First-principles data

## Pmmn Ag3Sn(100) on Pnma GdScO3(001)
r2SCAN+rVV10 results
remark: this method failed a lab check: work of separation
separation work: 0.95 J/m^2

## tetragonal Ga₂Te₅(100) with a hexagonal Hf(101̄0) overlayer
r2SCAN+rVV10 results
remark: this method failed a lab check: work of separation
separation work: 2.76 J/m^2

## F-43m InP(110) on Pnma LaYO3(100)
r2SCAN+rVV10 results
separation work: 1.36 J/m^2
minimum atom–atom distance between film and substrate: 2.12 Å
interface dipole Δ: 1.18 eV

## P-1 HfZrO4(101) [baddeleyite (-101)] on P-3m1 CaMg2As2(10-11)
r2SCAN+rVV10 results
separation work: 1.35 J/m^2
minimum atom–atom distance between film and substrate: 1.90 Å
interface dipole Δ: 0.19 eV

## Fm-3m ZrN(100) on P63mc ZnO(10-10)
r2SCAN+rVV10 results
remark: this method failed a lab check: work of separation
separation work: 1.91 J/m^2

## film of Ru(0001) on β-NaFeO2-structured MgSiN₂(100)
r2SCAN+rVV10 results
remark: this method failed its lab check
ideal work of separation (W_sep): 2.63 J/m^2
min(W_sep, 2γ_metal): 2.63 J/m^2
angle of contact: 101 degrees

## α-Ti₃AlC₂(0001) with a rhombohedral Sb(0001) overlayer
r2SCAN+rVV10 results
separation work: 2.17 J/m^2
minimum atom–atom distance between film and substrate: 2.65 Å
contact potential difference Φ(film) − Φ(substrate): -0.78 eV

## R-3 Mo3Te4(01-12) on P63/mcm Ti5Si3(10-10)
r2SCAN+rVV10 results
separation work: 2.20 J/m^2
minimum atom–atom distance between film and substrate: 2.53 Å
contact potential difference Φ(film) − Φ(substrate): 1.66 eV

## film of Tl(0001) on rock salt-structured KBr(110)
r2SCAN+rVV10 results
remark: this method failed a lab check: a work of adhesion's change between two substrates
ideal work of separation (W_sep): 0.27 J/m^2
min(W_sep, 2γ_metal): 0.27 J/m^2
angle of contact: 115 degrees

## cubic BP(110) with a Td-WTe₂(001) overlayer
r2SCAN+rVV10 results
remark: this method failed a lab check: work of separation
separation work: 0.32 J/m^2

## tetragonal ZnSiAs₂(110) with a double perovskite Ca₃WO₆(010) overlayer
r2SCAN+rVV10 results
separation work: 1.41 J/m^2
minimum atom–atom distance between film and substrate: 1.67 Å
interface dipole Δ: -1.74 eV

## trigonal HfS₂(0001) with a zircon-type HfSiO₄(101) overlayer
r2SCAN+rVV10 results
separation work: 0.50 J/m^2
minimum atom–atom distance between film and substrate: 2.78 Å
interface dipole Δ: 0.73 eV

## tetragonal PbTiO₃(100) with a L12 VIr₃(110) overlayer
r2SCAN+rVV10 results
remark: this method failed a lab check: work of separation
separation work: 2.12 J/m^2

## film of Ag(111) on niobium monoxide-structured NbO(110)
r2SCAN+rVV10 results
ideal work of separation (W_sep): 2.06 J/m^2
min(W_sep, 2γ_metal): 2.06 J/m^2
angle of contact: 48 degrees
metal–substrate distance: 2.30 Å

## Pm-3m FeNi3(100) on P6/mmm YSi2(10-10)
r2SCAN+rVV10 results
separation work: 4.01 J/m^2
minimum atom–atom distance between film and substrate: 2.16 Å
contact potential difference Φ(film) − Φ(substrate): 0.16 eV

## film of Sb(0001) on N-terminated δ-MoN-structured MoN(112̄0)
r2SCAN+rVV10 results
ideal work of separation (W_sep): 0.38 J/m^2
min(W_sep, 2γ_metal): 0.38 J/m^2
angle of contact: 74 degrees
metal–substrate distance: 2.26 Å

## trigonal La₂O₂Se(011̄1) with a hexagonal WC(101̄0) overlayer
r2SCAN+rVV10 results
remark: this method failed a lab check: work of separation
separation work: 1.16 J/m^2

## P2/c ScNbO4(010) on I-42d CuInSe2(101)
r2SCAN+rVV10 results
separation work: 0.51 J/m^2
minimum atom–atom distance between film and substrate: 1.96 Å
interface dipole Δ: -0.48 eV

## Ca(111) on Re-ended ReB2(0001) (rhenium diboride structure)
r2SCAN+rVV10 results
ideal work of separation (W_sep): 2.32 J/m^2
min(W_sep, 2γ_metal): 1.12 J/m^2
angle of contact: 0 degrees
metal–substrate distance: 2.69 Å

## rhombohedral Bi₂Te₂Se(0001) with a cubic K₂PdCl₆(111) overlayer
r2SCAN+rVV10 results
separation work: 0.23 J/m^2
minimum atom–atom distance between film and substrate: 3.47 Å
interface dipole Δ: 0.45 eV

## foordite SnNb₂O₆(001) with a rhombohedral Sb(0001) overlayer
r2SCAN+rVV10 results
remark: this method failed a lab check: work of separation
separation work: 0.27 J/m^2

## cubic VH₂(111) with a tetragonal TiGa₃(001) overlayer
r2SCAN+rVV10 results
separation work: 2.62 J/m^2
minimum atom–atom distance between film and substrate: 1.88 Å
contact potential difference Φ(film) − Φ(substrate): -0.15 eV

## cubic GeTe(100) with a cubic LaTe(100) overlayer
r2SCAN+rVV10 results
remark: this method failed a lab check: work of separation
separation work: 0.84 J/m^2

## monoclinic AlGa₃N₄(010) [wurtzite (11-20)] with a hexagonal AlN(112̄0) overlayer
r2SCAN+rVV10 results
separation work: 4.84 J/m^2
minimum atom–atom distance between film and substrate: 1.88 Å
interface dipole Δ: -0.32 eV

## hexagonal BaNiO₃(112̄0) with a tetragonal Hf₂Ge(211) overlayer
r2SCAN+rVV10 results
remark: this method failed a lab check: work of separation
separation work: 4.30 J/m^2

## orthorhombic PbBr₂(100) with a tetragonal AlInP₂(112) [zincblende (110)] overlayer
r2SCAN+rVV10 results
separation work: 0.59 J/m^2
minimum atom–atom distance between film and substrate: 2.43 Å
interface dipole Δ: -0.52 eV

## bcc Ta(110) with an orthorhombic NiGe(001) overlayer
r2SCAN+rVV10 results
separation work: 3.70 J/m^2
minimum atom–atom distance between film and substrate: 2.51 Å
contact potential difference Φ(film) − Φ(substrate): -0.38 eV

## chalcopyrite-type CuPN₂(100) with a rhombohedral InGaZnO₄(112̄0) overlayer
r2SCAN+rVV10 results
separation work: 2.10 J/m^2
minimum atom–atom distance between film and substrate: 1.56 Å
interface dipole Δ: -0.67 eV

## Zn(0001) on AlF3(01−12) (rhombohedral trifluoride structure)
r2SCAN+rVV10 results
remark: this method failed a lab check: a work of adhesion's change between two substrates
ideal work of separation (W_sep): 0.26 J/m^2
min(W_sep, 2γ_metal): 0.26 J/m^2
angle of contact: 124 degrees

## Pm-3m NiAl(110) on Pnma CuSbS2(001)
r2SCAN+rVV10 results
remark: this method failed a lab check: work of separation
separation work: 1.28 J/m^2

## trigonal Sb₂Te(0001) with a CsCl-type PrCd(110) overlayer
r2SCAN+rVV10 results
separation work: 1.49 J/m^2
minimum atom–atom distance between film and substrate: 2.73 Å
contact potential difference Φ(film) − Φ(substrate): -1.00 eV

## orthorhombic Sc₂Se₃(001) with a trigonal Er₂O₂Se(0001) overlayer
r2SCAN+rVV10 results
separation work: 0.83 J/m^2
minimum atom–atom distance between film and substrate: 2.00 Å
interface dipole Δ: -0.91 eV